Calculated properties

Mn3Cr2V [P4/mmm] by DFT (r2SCAN) => d ln M/d ln V 0.96, bulk modulus B 92.3 GPa
Sc4RuIn3 [P4/mmm] by DFT (r2SCAN) => d ln M/d ln V 0.38, bulk modulus B 83.2 GPa
In2MnCuSe4 [I-42m] by r²SCAN+rVV10 => d ln M/d ln V 0.19, bulk modulus B 51.0 GPa
Sr3Ca4Zn [P4/mmm] by DFT (r2SCAN) => d ln M/d ln V -0.57, bulk modulus B 17.1 GPa
In4CoCa [Pmma] by DFT (r2SCAN) => d ln M/d ln V 11.2, bulk modulus B 57.5 GPa
InTiTe2 [P-3m1] by r²SCAN+rVV10 => d ln M/d ln V 1.95, bulk modulus B 39.4 GPa
IrCoW2 [P4/mmm] by DFT (r2SCAN) => d ln M/d ln V 5.38, bulk modulus B 297 GPa
Fe5SiB2 [I4/mcm] by DFT (r2SCAN) => d ln M/d ln V 0.88, bulk modulus B 205 GPa
Sn8CoLa4 [Pmm2] by DFT (r2SCAN) => d ln M/d ln V 1.76, bulk modulus B 53.5 GPa
RuSc6Sb2 [P-62m] by DFT (r2SCAN) => d ln M/d ln V 1.21, bulk modulus B 80.8 GPa
Mg4CrRh5 [P4/mmm] by DFT (r2SCAN) => d ln M/d ln V 0.84, bulk modulus B 138 GPa
Fe4V2GeSi [P4/mmm] by DFT (r2SCAN) => d ln M/d ln V 2.71, bulk modulus B 193 GPa
SnVSc [P4/nmm] by DFT (r2SCAN) => d ln M/d ln V 1.53, bulk modulus B 81.5 GPa
V2CrSr3O9 [P-3m1] by r²SCAN+U => d ln M/d ln V 0.77, bulk modulus B 187 GPa
In2Au8Mn [Immm] by DFT (r2SCAN) => d ln M/d ln V 0.18, bulk modulus B 120 GPa
IrY4TeSe2 [P2/m] by r²SCAN+rVV10 => d ln M/d ln V 5.25, bulk modulus B 68.5 GPa